Simulation summary

r2SCAN gives Ti diffusion along the Σ11 (113)[1-10] symmetric tilt grain boundary in fcc Cu (remark: this method missed its lab check) a segregation energy relative to the most stable site in bulk Cu (negative = favourable) of -0.17 eV.